We ran r2SCAN+rVV10 on a sheet of Cu<sub>2</sub>MoSe<sub>4</sub> (copper molybdenum selenide) [I-42m] (thickness of 4 layers) and found that its cleaving energy is 0.4 J m-2.

We ran MACE-MPA-0+D3(BJ) (machine-learned potential) on a sheet of Ca<sub>2</sub>CdI<sub>6</sub> (calcium cadmium iodide) [P-31m] (thickness of 2 layers) and found that its cleaving energy is 0.2 J m-2.

When a sheet of ScCl [R-3m] (3 layers) is calculated with r2SCAN+D3(BJ), the cleaving energy is 0.3 J m-2.

When a sheet of tungstyl chloride [Cc] (thickness of 2 layers) is calculated with r2SCAN+rVV10, the cleaving energy is 0.2 J m-2.

When a sheet of germanium(II) telluride [P3m1] (thickness of 2 layers) is calculated with vdW-DF-C09, the cleaving energy is 0.5 J m-2.

We ran PET-OMat-S+D3(BJ) (machine-learned potential) on a sheet of InGaSSe<sub>2</sub> [R3m] (thickness of 2 layers) and found that its cleaving energy is 0.4 J m-2.

We ran BEEF-vdW on a sheet of 2H-niobium(IV) telluride (thickness of 3 layers) and found that its cleaving energy is 0.3 J m-2.

When a sheet of LiScI<sub>4</sub> (lithium scandium iodide) [C2/m] (1 layer thick) is calculated with HSE06+D3, the cleaving energy is 0.1 J m-2.

We ran SevenNet-l3i5+D3(BJ) (machine-learned potential) on a sheet of Mo<sub>4</sub>Se<sub>7</sub>S [R3m] (1 layer thick) and found that its cleaving energy is 0.5 J m-2.

We ran vdW-DF3-opt2 on a sheet of Hf<sub>3</sub>Te<sub>2</sub> (hafnium telluride) [I4/mmm] (thickness of 3 layers) and found that its cleaving energy is 0.5 J m-2.

We ran r2SCAN+D3(BJ) on a sheet of USb<sub>2</sub>O<sub>6</sub> [C2/m] (thickness of 2 layers) and found that its cleaving energy is 0.6 J m-2.

We ran rVV10 on a sheet of FeCoTe4 [P2/m] (1 layer) and found that its cleaving energy is 0.7 J m-2.

When a sheet of WMoSe<sub>2</sub>Te<sub>2</sub> [Cm] (thickness of 3 layers) is calculated with rVV10, the cleaving energy is 0.5 J m-2.

We ran rVV10 on a sheet of Au<sub>2</sub>BrI [P4<sub>2</sub>cm] (thickness of 2 layers) and found that its cleaving energy is 0.4 J m-2.

When a sheet of HfV<sub>2</sub>SnS<sub>8</sub> (hafnium vanadium tin sulfide) [Pm] (1 layer thick) is calculated with rVV10, the cleaving energy is 0.4 J m-2.

We ran r2SCAN+D3(BJ) on a sheet of ZrSnS<sub>2</sub>Se<sub>2</sub> [C2/m] (1 layer thick) and found that its cleaving energy is 0.3 J m-2.